1. CdSiP<sub>2</sub> (cadmium silicon diphosphide), thin (11-20)-oriented layer, film thickness ~8 Å, plane indexed on the ordered lattice, As replacing the outermost P atoms: PBE VBM depth below vacuum 5.00 eV
2. tetragonal ZnHgTe<sub>2</sub> in P-4m2: MACE-MPA-0 (machine-learned potential) frequency of the highest optical mode at Γ in the computed cell 149.3 1/cm, mixing enthalpy with respect to F-43m HgTe and F-43m ZnTe 14.57 meV per atom